First-principles data

compound	space group	system	functional	result
rhombohedral InAuO2	R-3m	on the lattice of AgInO2	DFT (PBEsol)	near-Fermi-level density of states (DOS, window half-width ≈ 0.2 eV) 0.187 states/eV per atom; mean Fermi velocity ⟨vF⟩ 2.068 10⁵ m/s
NiCuAl2	P4/mmm	+3.6% biaxial strain in the (001) plane	DFT (PBEsol)	near-Fermi-level density of states (DOS, window half-width ≈ 0.2 eV) 0.258 states/eV per atom; mean Fermi velocity ⟨vF⟩ 8.907 10⁵ m/s; strain energy per atom 12.81 meV per atom